First-principles data

Within transition-state theory on HSE06-D3(BJ)//r2SCAN+rVV10, (cyclopentadienyl)tris(dimethylamido)zirconium adsorbed on a full inhibitor layer of butanethiol (bound by BuSH + OH* → C4H9S* + H2O; 3.3 per nm²) on amorphous HfO2 with 6.7 OH/nm² (1.19 nm² cell, gas at 10 Pa) (remark: not checked against measurements; one patch of a glass that a learned potential made; with estimated vibrations) is found to have a log10 of the equilibrium fractional coverage of the molecular (non-dissociated) precursor state at 250 °C, ignoring its reactions of -8.0.

The reaction Ru(tmm)(CO)3 → Ru(tmm)(CO)2* + CO (Ru(tmm)(CO)3 = tricarbonyl(trimethylenemethane)ruthenium) at a full inhibitor layer of (dimethylamino)trimethylsilane (bound by SiMe3(NMe2) + H* → SiC3H9* + C2H7N; 2.5 per nm²), less one molecule per cell, on α-cristobalite SiO2(101) with 4.9 single silanols per nm² (1.63 nm² cell, gas at 10 Pa) was studied in transition-state theory on rev-vdW-DF2//r2SCAN+rVV10 (remark: not checked against measurements; with estimated vibrations), where its log10 of the net rate per site in s⁻¹ at 150 °C, ignoring competing reactions equals -15.7, its log10 of the net rate per site in s⁻¹ at 250 °C, ignoring competing reactions equals -12.7 and its log10 of the net rate per site in s⁻¹ at 350 °C, ignoring competing reactions equals -10.6.

Within RPBE//r2SCAN+rVV10, the reaction C5H7N2* + H2 → IMe + H* at a full inhibitor layer of 1,3-dimethylimidazol-2-ylidene (bound by IMe → C5H7N2* + ½ H2; 3.8 per nm²) on bare Ru(0001) (1.57 nm² cell) (remark: r2SCAN+rVV10 missed its lab check on layers' densities and losses) is found to have a reaction energy before product desorption, relative to the separated reactants of 0.06 eV, an E(separated products) − E(separated reactants) of -1.08 eV, a reaction energy between isolated reactants and isolated products, surface annealed of -1.19 eV and a by-product desorption energy of -1.13 eV.

Within transition-state theory on rev-vdW-DF2//r2SCAN+rVV10, tris(tert-butoxy)(hydroxy)silane adsorbed on a full inhibitor layer of aniline (bound by aniline → C6H6N* + ½ H2; 2.7 per nm²) on bare W(110) (1.48 nm² cell, gas at 10 Pa) (remark: not checked against measurements; with estimated vibrations) is found to have a log10 of the equilibrium fractional coverage of the molecular (non-dissociated) precursor state at 250 °C, ignoring its reactions of -7.5.